First-principles data

Si(111) with each surface Si atom capped by one hydrogen atom, reaction Si-H* + SiH3(NiPr2) → Si-SiH3* + HNiPr2 (ligand exchange on a hydrogen-ended surface), 1.15 nm² surface cell by r2SCAN+rVV10 (remark: not checked against measurements) → energy change on reactant adsorption (adsorbed minus separated) -0.41 eV, reaction energy from separated reactants to separated products -0.03 eV, pre-desorption reaction energy E_rxn (vs. separated reactants) -0.30 eV, gaseous product desorption energy 0.27 eV
(101)-oriented SiO2 in the alpha-cristobalite phase with 4.9 surface F atoms per nm², etch step (*O)2SiF2 + HCl(g) → (*O)SiClF2 + *OH (HCl breaking the Si-O back bond; once the site has reacted with 1 HF), 1.63 nm² supercell by HSE06-D3(BJ)//r2SCAN+rVV10 (remark: not checked against measurements) → energy change on adsorption of the intact reactant (negative if bound) -0.20 eV, reaction energy ΔEr (product relative to isolated reactants) 0.38 eV, reaction energy at the most favourable site found (product relative to separated reactants) 0.00 eV